| formula | symmetry | system | theory | remark | result |
|---|---|---|---|---|---|
| K3Ge(OH)S3·H2O | P-1, no. 2 | F atom occupying a S lattice site, site 2i at 0.16 0.89 0.74 | r2SCAN with HSE06 band edges | - | FWHM at 300 K of the luminescence from hole capture by a centre of charge -1 0.67 eV |
| 4H-SiC | - | Sn atom occupying a C lattice site, site 2b at 1/3 2/3 0.44 | HSE06 | - | luminescence band width at 300 K for capture of an electron by the defect with charge +1 0.44 eV |
| ZnPtF6 | R-3, no. 148 | vacant F site | r2SCAN with HSE06 band edges | - | luminescence band width at 300 K for capture of an electron by the defect with charge +1 0.65 eV |
| PtS2 | R-3m, no. 166 | Cl atom occupying a S lattice site | r2SCAN+rVV10 with HSE06 band edges | - | FWHM at 300 K of the luminescence from hole capture by a centre of charge 0 0.38 eV |
| ordered AlSb0.25As0.75 | P-43m, no. 215 | vacant Sb site | r2SCAN+rVV10 with HSE06 band edges | further charges may be stable | FWHM at 300 K of the luminescence from hole capture by a centre of charge -1 0.35 eV |
| Ca2TiSnSi2O10 | P-1, no. 2 | F atom occupying an O lattice site, site 2i at 0.27 0.39 0.6 | r2SCAN with HSE06 band edges | further charges may be stable | FWHM at 300 K of the luminescence from hole capture by a centre of charge 0 0.71 eV |
| C6H5Cl2NaO4S | P21/c, no. 14 | vacant H site, site 4e at 0.26 0.67 0.75 | r2SCAN+rVV10 with HSE06 band edges | - | FWHM at 300 K of the luminescence from hole capture by a centre of charge -1 0.63 eV |
| ordered ZnSn0.5Si0.5N2 | Pmn21, no. 31 | C atom occupying a N lattice site, site 4b at 0.22 0.82 0.89 | r2SCAN with HSE06 band edges | - | luminescence band width at 300 K for capture of an electron by the defect with charge 0 0.45 eV |
| Ba2TiS4 | Pnma, no. 62 | Ta atom occupying a Ti lattice site | r2SCAN+rVV10 with HSE06 band edges | further charges may be stable | FWHM at 300 K of the luminescence from hole capture by a centre of charge 0 0.37 eV |
| zinc-blende ZnSe | F-43m, no. 216 | Ti atom occupying a Zn lattice site | HSE06 | - | FWHM at 300 K of the luminescence from hole capture by a centre of charge 0 0.30 eV |
| orthorhombic Sr2ScGaO5 | - | Eu atom occupying a Sr lattice site | r2SCAN with HSE06 band edges | - | FWHM at 300 K of the luminescence from hole capture by a centre of charge 0 0.55 eV |
| wurtzite AlN | P63mc | Ce on Al's site | HSE06 | - | luminescence band width at 300 K for capture of an electron by the defect with charge +1 0.60 eV |
| antifluorite K2PtCl6 | Fm-3m | Cl vacancy | r2SCAN+rVV10 with HSE06 band edges | - | luminescence band width at 300 K for capture of an electron by the defect with charge +1 0.49 eV |
| B3 BeTe | - | O atom occupying a Te lattice site | r2SCAN with HSE06 band edges | - | luminescence band width at 300 K for capture of an electron by the defect with charge -1 0.36 eV |
| alpha-PbO2-type MgF2 | - | interstitial F | r2SCAN with HSE06 band edges | - | luminescence band width at 300 K for capture of an electron by the defect with charge 0 1.03 eV |
| 2H-WSe2 | P63/mmc, no. 194 | interstitial Co atom | r2SCAN+rVV10 with HSE06 band edges | - | FWHM at 300 K of the luminescence from hole capture by a centre of charge 0 0.23 eV |
| HT-clinoenstatite MgSiO3 | - | Co atom occupying a Mg lattice site, site 4e at 0 0.1 0.25 | r2SCAN with HSE06 band edges | further charges may be stable | luminescence band width at 300 K for capture of an electron by the defect with charge +1 0.71 eV |
| Ta2Ni3S8 | Pbam | S vacancy, site 4h at 0.08 0.36 0.5 | r2SCAN with HSE06 band edges | further charges may be stable | FWHM at 300 K of the luminescence from hole capture by a centre of charge 0 0.19 eV |
| CdSiP2 | I-42d | P vacancy | HSE06 | further charges may be stable | FWHM at 300 K of the luminescence from hole capture by a centre of charge -1 0.26 eV |
| chalcopyrite ZnGeAs2 | - | antisite Ge on the Zn sublattice | r2SCAN with HSE06 band edges | - | FWHM at 300 K of the luminescence from hole capture by a centre of charge +1 0.24 eV |
| MgBe2S3 | Cc, no. 9 | Ni atom occupying a Mg lattice site | r2SCAN with HSE06 band edges | - | FWHM at 300 K of the luminescence from hole capture by a centre of charge -1 0.35 eV |
| ZnAl10O16 | R3m | Zn on Al's site, site 3a at 0 0 0.62 | r2SCAN with HSE06 band edges | further charges may be stable | luminescence band width at 300 K for capture of an electron by the defect with charge 0 0.80 eV |
| trigonal LiNbO3 | - | H atom occupying an O lattice site | HSE06 | further charges may be stable | FWHM at 300 K of the luminescence from hole capture by a centre of charge 0 0.72 eV |
| BaTiF6 | R-3m | F vacancy | r2SCAN with HSE06 band edges | - | FWHM at 300 K of the luminescence from hole capture by a centre of charge 0 0.69 eV |